Simulation summary

MS2 predicts that Fe (Fm-3m) (remark: doubtful) has a density of states within about 0.4 eV of the Fermi level of 1.510 states/eV per atom.
PBEsol gives a phosphorus substitutional on silicon (site 2 of 5) in GeSi5 (C2/m) (1-in-30 replacement) a calculated gap between filled and empty levels of 0.000 eV.
LDA predicts that a neutral silicon vacancy (site 2 of 2) in Ge2N4Si (Pm) (cell size N_atoms = 42) (remark: doubtful: the moment doesn't fit the electron count, so bands are partly filled on this k-mesh) has a net spin moment of the cell of 3.889 μB and a largest spin moment on one atom of 0.701 μB.
PBEsol gives marcasite FeTe2 (Pnnm) (remark: doubtful: the gap is so narrow that the bands may be crossed or inverted) a calculated band gap of 0.03 eV. Measurements on it find a band gap of 0.92 eV (marcasite, polycrystal, thermal gap, from data above 600 K).
PBEsol gives the (111) surface of α′-Ag3In (Pm-3m) (4.8 Å film) (remark: doubtful) a density of states within about 0.2 eV of the Fermi level of 0.330 states/eV per atom.
PBEsol predicts that a CHf3N2(10-10) slab (P-3m1) (8.4 Å thick layer) (remark: doubtful: it includes the strain energy of another functional's geometry) has a surface energy of 3.04 J/m2.
r²SCAN+D4 gives SSb4Se3Te2 (Pm) a formation energy of -0.24 eV/atom.
PBEsol predicts that a neutral Hg-on-S antisite in HgZnSSe (R3m) (28-atom cell, from the pure elements) has a formation energy of 2.08 eV.
PBEsol predicts that a MnP-type NiSi(110) slab (7.0 Å thick layer) has a density of states within about 0.2 eV of the Fermi level of 0.398 states/eV per atom.
HSEsol gives the (110) surface of ThCl4 (I41/amd) (9.0 Å film) (remark: doubtful: the k-points may have missed a band edge, or a crossing of bands) a calculated band gap of 5.33 eV.
MEAM (force field) gives CoTi5 (R-3m) (remark: doubtful: it relaxed to a cell whose proportions differ from the given one's by over 8%) a bulk modulus of 123 GPa.
PBE gives LaY3P4 (I4/mmm) a calculated band gap of 0.00 eV.